DFT results

Crystal  System  Theory  Remark  Log10 of the lowest-barrier hop's rate per second (charge 0, from two H on metals to one H on metal and a hydroxyl, at 100 °C)  Log10 of the lowest-barrier hop's rate per second (charge 0, from two H on metals to one H on metal and a hydroxyl, at 250 °C)  Log10 of the lowest-barrier hop's rate per second (charge 0, from two H on metals to one H on metal and a hydroxyl, at 400 °C)
two H atoms trapped in an O vacancy in low-density amorphous InGaZnO4 (ρ = 4.75 g/cm³)  site-averaged value  HISS + transition-state theory with r²SCAN prefactors  a learned potential made the glass; not checked against measurements; a larger cell would probably lower r2SCAN's barrier at some sites  -8.5  -2.3  1.2